## isolated Li atom on suspended defect-free graphene, strained 4% biaxially in tension
rev-vdW-DF2 on r2SCAN+rVV10 geometries results
remark: not checked against measurements
penetration barrier through the sheet from the landing site: 5.80 eV

## one Hf atom on free-standing monolayer h-BN with a four-atom hole (one N and its three neighbours) whose 6 rim atoms each carry one H
RPBE on r2SCAN+rVV10 geometries results
remark: not checked against measurements; a trap on the path costs more to leave
penetration barrier through the sheet from the landing site: 1.33 eV

## one Cd atom on substrate-free graphene with a V_6 hole (one C6 ring removed) and one H attached to each of its 6 rim atoms
HSE06+rVV10 on r2SCAN+rVV10 geometries results
remark: not checked against measurements
penetration barrier through the sheet from the landing site: 2.81 eV

## single Ca adatom on freestanding graphene with a divacancy passivated by 4 H atoms, one per edge atom
r2SCAN+rVV10 results
remark: not checked against measurements
penetration barrier through the sheet from the landing site: 2.06 eV
through-sheet diffusion barrier from the deepest site: 2.22 eV

## single Cr atom on freestanding monolayer 1H-MoS2 with a top-and-bottom S pair both substituted by O
HSE06+rVV10 on r2SCAN+rVV10 geometries results
remark: not checked against measurements; the path crosses beside the opening; assumes that the spin changes freely
penetration barrier through the sheet from the landing site: 3.51 eV

## Rh single atom + V_Se(top) + V_Se(bottom), nearest pair, in free-standing 1T-HfSe2 monolayer
HSE06+rVV10 on r2SCAN+rVV10 geometries results
remark: not checked against measurements; the empty opening is metastable; assumes that the spin changes freely; leaving the opening costs more
penetration barrier through the sheet from the landing site: 1.31 eV

## one Cr atom on free-standing graphene with a 21.8° tilt boundary of pentagons and heptagons
RPBE on r2SCAN+rVV10 geometries results
remark: not checked against measurements
penetration barrier through the sheet from the landing site: 4.29 eV

## one yttrium atom on free-standing graphene with a double vacancy whose 4 edge atoms are replaced by nitrogen
RPBE on r2SCAN+rVV10 geometries results
remark: not checked against measurements; leaving the opening costs more
penetration barrier through the sheet from the landing site: 2.26 eV